Calculated properties

the study of adsorption in HSE06+D4 (starting from r2SCAN+rVV10's structures) predicts that the (001) surface of Ba3In2O5F2 (I4/mmm) has an adsorption energy of CO by HSE06+D4 of -0.19 eV. r2SCAN meta-GGA predicts that Au4BiP10 (R3m) has a formation energy of -0.09 eV per atom. r2SCAN meta-GGA predicts that H_{i} in hexagonal GaMnPt has a binding energy of one added H atom of -0.81 eV, a volume that one added H atom takes up of 5.6 Å³ and a change of the cell's net moment with one H atom added of 0.00 μB. r2SCAN meta-GGA gives the (11-20) surface of LaMo6S8 (R-3) a work function of 5.19 eV. DFT (PBEsol) gives C2Zr3 (R-3m, No. 166) a mean surface energy of the equilibrium shape of 1.92 J/m², a share of the equilibrium shape on its main form of face of 39 %, a flatness of the equilibrium shape of 1.45, an elongation of the equilibrium shape of 1, a sphericity of the equilibrium shape of 0.87 and a formation energy of a 5 nm particle of -0.538 eV per atom. r2SCAN+rVV10 predicts that β-GaHO2 (Pmn2_1, No. 31) has a shear modulus of 106 GPa and a Young's modulus of 260 GPa. Slack's formula on r2SCAN's elastic constants predicts that CdCu16Fe7Se32Sn8 (I-42m, No. 121) has a lattice thermal conductivity at 300 K by Slack's formula of 0.5 W/(m K). r2SCAN meta-GGA gives MnMoN2(012) (Pbcm, No. 57) a surface energy of 2.24 J/m². HSE06 hybrid DFT predicts that O6Rb2TeTi (R3, No. 146) has a calculated least direct gap of 3.95 eV. r2SCAN+rVV10 predicts that Ga2Sr3 (C2/m, No. 12) has a bulk modulus of 24 GPa. r2SCAN meta-GGA gives pyrochlore Lu2O7V2(331) a surface energy of 1.11 J/m². r2SCAN+rVV10 predicts that Hg3In2Se6 (R3, No. 146) has a magnetic moment of 0.00 μB per atom. r2SCAN+rVV10 gives As2BaIr(111) (Cmcm, No. 63) a work function of 3.75 eV. r2SCAN meta-GGA gives Mg3Pd3Zn2 (Immm, No. 71) a magnetic moment of 0.00 μB per atom. HSE06 hybrid DFT predicts that O6Pb2SbTm (R-3, No. 148) has a formation energy of -1.89 eV per atom. RPBE predicts that the (010) surface of Ag2S (Cmcm) (remark: relaxed again to a c axis 19% longer than its try's) has an adsorption energy of H by RPBE of 1.21 eV. r2SCAN meta-GGA predicts that Nb4SiZn (P4/mcc, No. 124) has a density of 7.80 g/cm³, an energy above competing phases of 48 meV/atom, a cohesive energy of 5.66 eV/atom and a states at Fermi level of 0.64 per eV per atom. Experiment gives ZrSiO4 (I41/amd) a bulk modulus of 223.9 GPa (zircon, 298 K, adiabatic). r2SCAN meta-GGA gives ZrSiO4 (I41/amd) a bulk modulus of 226 GPa. r2SCAN meta-GGA gives Cr2Co21B6 (Fm-3m) a magnetic moment of 0.82 μB per atom. band alignment (HSE06, as a correction to r2SCAN+rVV10) gives the (010) surface of CdInSbTe (Pmn21) (against: water) a margin for making hydrogen at pH 7 by HSE06 of 0.06 eV, a margin for making oxygen at pH 7 by HSE06 of -0.25 eV and a limiting margin for splitting neutral water by HSE06 at the most stable face of -0.25 eV. HSE06 hybrid DFT gives AgCKO3 (Ibca, No. 73) a calculated least direct gap of 3.81 eV. r2SCAN meta-GGA predicts that BaGa3Sn(112) (I4mm, No. 107) has a surface energy of 0.61 J/m². HSE06 hybrid DFT predicts that BiAsSe3 (R3m) has a calculated least direct gap of 0.57 eV and a calculated band gap with spin-orbit coupling of 0.27 eV. DFT (PBEsol) gives Sb2SiTiZr4(110) (I4/mcm, No. 140) a surface energy of 1.57 J/m². DFT (PBEsol) predicts that InY3(10-10) (P6_3/mmc, No. 194) has a work function of 3.59 eV. an optimally tuned hybrid with spin-orbit coupling predicts that AgGa2PSe2 (I-4m2, No. 119) has a calculated band gap of 1.59 eV. HSE06 hybrid DFT gives Mg3Nb6O11 (P-3m1, No. 164) a calculated least direct gap of 1.69 eV. r2SCAN+rVV10 predicts that CsAuTe (Pmma) has a density of 6.48 g/cm³, an energy above competing phases of -65 meV/atom and a cohesive energy of 3.14 eV/atom. r2SCAN meta-GGA predicts that Ba4Hf3O10 (I4/mmm, No. 139) has a formation energy of -3.56 eV per atom. r2SCAN meta-GGA gives Se3SiTb4 (I4/mmm, No. 139) a shear modulus of 51 GPa and a Young's modulus of 127 GPa. r2SCAN+D4 predicts that NNd3Se3(001) (Pnma, No. 62) has a surface energy of 0.53 J/m². r2SCAN+rVV10 predicts that MnS4Y2 (Cmc2_1, No. 36) has a volume of 21.3 Å³ per atom.